DFT (PBEsol) gives AlB3N4 (P-43m) a density of 3.441 g/cm³, a mean distance to the nearest neighbour of 1.637 Å, a lattice constant a of 3.819 Å and a mean distance from the Al site to its 4 nearest neighbours of 1.778 Å.

DFT (r2SCAN) gives CdMgS2 (P3m1) a volume of 24.0 Å³/atom.